Computed values

Q: What does HSEsol give for Ir2NiCu2Al3 (Cmm2)?
A: The density of electronic states g(E) within roughly 0.4 eV on either side of the Fermi level is 0.346 states/eV per atom.